r2SCAN+rVV10//rev-vdW-DF2 gives CH2CHC(CCH)CHC(a) → CHCHC(CCH)CHC(a) + H(a) on the Ru(10-15) facet (remark: the same calculation in rev-vdW-DF2 missed its lab check) a forward activation barrier from the adsorbed reactant of 0.57 eV.